Q: What does PBE give for vanadium incorporated on the Ti sublattice in FeB-type TiSi [#62] (25% V doping)?
A: The density of states within about 0.4 eV of the Fermi energy is 0.534 states/eV per atom.

Q: What does PBE+D3(BJ)-ATM+SOC give for the neutral C interstitial (C_i) in MgY [#187] (24-atom simulation cell) (remark: doubtful: the cells may differ in a second way, such as a distortion that only some of them made, so their differences needn't come from the stated change)?
A: The density of states within about 0.4 eV of the Fermi energy is 1.124 states/eV per atom.

Q: What does LDA give for CaAl2Ge2 [#164]?
A: The density of states within about 0.4 eV of the Fermi energy is 0.128 states/eV per atom.

Task: estimate the RPBE result for As substituting for Si (site 4 of 4) in Ni3IrSi4 [Pm] (1 in 16).
Answer: density of states within about 0.4 eV of the Fermi energy 0.304 states/eV per atom

Task: estimate the r²SCAN+rVV10 result for a neutral vacant Cd site (Va_Cd) (site 1 of 4) in PdPtCd4Zn2 [#25] (32-atom simulation cell).
Answer: density of states within about 0.4 eV of the Fermi energy 0.331 states/eV per atom

Q: What does r²SCAN+D3(BJ) give for P incorporated on the S sublattice (P_S) (site 3 of 4) in NbMo3S8 [#25] (3.12% P doping) (remark: doubtful)?
A: The density of states within about 0.4 eV of the Fermi energy is 0.275 states/eV per atom.

Task: estimate the PBE result for a nanosheet of YScNb2Se12.
Answer: density of states within about 0.4 eV of the Fermi energy 0.317 states/eV per atom and ΔE_mix vs. isostructural 2D YNbSe6 and 2D ScNbSe6 1.409 meV/atom

Q: What does PBEsol give for TiNbCN [#123]?
A: The density of states within about 0.4 eV of the Fermi energy is 0.383 states/eV per atom.

Task: estimate the PBEsol result for Cl incorporated on the O sublattice (Cl_O) (3-fold site) in LaTi2BiO6 [#155] (1/18 substitution).
Answer: density of states within about 0.4 eV of the Fermi energy 0.445 states/eV per atom

Q: What does PBE give for S incorporated on the Cl sublattice (S_Cl) in vacancy-ordered double perovskite Cs2WCl6 (1/24 substitution) (remark: doubtful)?
A: The density of states within about 0.4 eV of the Fermi energy is 0.700 states/eV per atom.

Task: estimate the PBE result for CuAl2 [#65].
Answer: density of states within about 0.4 eV of the Fermi energy 0.347 states/eV per atom

Q: What does GFN1-xTB (tight binding) give for Sb incorporated on the Si sublattice (Sb_Si) (site 1 of 4) in TaSi4C5 [#156] (1/16 substitution) (remark: doubtful: the average over energy may be far from the value at the Fermi level itself, and can even change the other way)?
A: The density of states within about 0.4 eV of the Fermi energy is 0.214 states/eV per atom.

Q: What does PBE+D3(BJ) give for HfTiS2Se2 [#164] (remark: doubtful)?
A: The density of states within about 0.4 eV of the Fermi energy is 0.246 states/eV per atom.

Task: estimate the PBEsol result for Pt substituting for Pd in LiPd2Sn [Fm-3m] (1 in 16).
Answer: density of states within about 0.4 eV of the Fermi energy 0.412 states/eV per atom

Q: What does r2SCAN give for Co incorporated on the Ru sublattice (Co_Ru) (8-fold site) in Hf3Ru2 [#147] (1/12 substitution)?
A: The density of states within about 0.4 eV of the Fermi energy is 0.761 states/eV per atom.

Q: What does PBE give for a neutral Mg-on-Sc antisite in NaMg4Sc [F-43m] (24-atom cell)?
A: The density of states within about 0.4 eV of the Fermi energy is 0.701 states/eV per atom.

Task: estimate the PBEsol result for neutral Ta on the Ti site (Ta_Ti) in Ta2WTiSi4 [#25] (32-atom simulation cell).
Answer: density of states within about 0.4 eV of the Fermi energy 0.453 states/eV per atom

Task: estimate the PBE result for neutral Nb on the Sb site (Nb_Sb) in Nb3Sb [#131] ((001)-oriented, in-plane biaxial strain of -2.4%, supercell size 32 atoms).
Answer: density of states within about 0.4 eV of the Fermi energy 0.636 states/eV per atom

Q: What does PBEsol give for TiMo3Ge8 [Pm]?
A: The density of states within about 0.4 eV of the Fermi energy is 0.366 states/eV per atom.

Q: What does PBEsol give for Au3Ag3Sn2 [P-6m2] (remark: doubtful)?
A: The density of states within about 0.4 eV of the Fermi energy is 0.313 states/eV per atom.

Task: estimate the PBE result for a neutral native Sn interstitial (Sn_i) in cubic YSn3 (32-atom simulation cell).
Answer: density of states within about 0.4 eV of the Fermi energy 0.526 states/eV per atom

Task: estimate the PBEsol result for Mg incorporated on the In sublattice (Mg_In) in AgInTe2 [#166] (1/7 substitution).
Answer: density of states within about 0.4 eV of the Fermi energy 0.487 states/eV per atom

Task: estimate the PBE result for CaPdPb [#189].
Answer: density of states within about 0.4 eV of the Fermi energy 0.474 states/eV per atom

Task: estimate the PBE+D3(BJ) result for I substituting for Te (site 1 of 3) in Nb2W2Se5Te3 [P3m1] (1 in 9) (remark: doubtful: the average over energy may be far from the value at the Fermi level itself, and can even change the other way).
Answer: density of states within about 0.4 eV of the Fermi energy 0.474 states/eV per atom

Task: estimate the r2SCAN result for the neutral N interstitial (N_i) in LuThAl6 [#187] (24-atom simulation cell).
Answer: density of states within about 0.4 eV of the Fermi energy 0.365 states/eV per atom

Task: estimate the LDA result for Ag5InSn2 [#25].
Answer: density of states within about 0.4 eV of the Fermi energy 0.309 states/eV per atom

Q: What does PBEsol give for Ti incorporated on the W sublattice (Ti_W) (site 1 of 2) in W4MoSi10 [#69] (1/12 substitution)?
A: The density of states within about 0.4 eV of the Fermi energy is 0.181 states/eV per atom.

Q: What does PBEsol give for Cl substituting for Te in a sheet of HfSeTe (8.33% Cl) (remark: doubtful)?
A: The density of states within about 0.4 eV of the Fermi energy is 0.216 states/eV per atom.

Task: estimate the PBEsol result for a neutral vacant Zr site (Va_Zr) (site 1 of 2) in HfZr2TiSi4 [#6] (32-atom simulation cell).
Answer: density of states within about 0.4 eV of the Fermi energy 0.423 states/eV per atom

Q: What does LAK give for a neutral vacant Nb site (Va_Nb) in HfNbCN [#160] (28-atom simulation cell)?
A: The density of states within about 0.4 eV of the Fermi energy is 0.238 states/eV per atom.

Task: estimate the r²SCAN+rVV10 result for TaTi3Si3Ge [#25].
Answer: density of states within about 0.4 eV of the Fermi energy 0.520 states/eV per atom

Q: What does PBEsol give for As incorporated on the Si sublattice (As_Si) in Ru2GeSi [#123] (12.5% As doping)?
A: The density of states within about 0.4 eV of the Fermi energy is 0.223 states/eV per atom.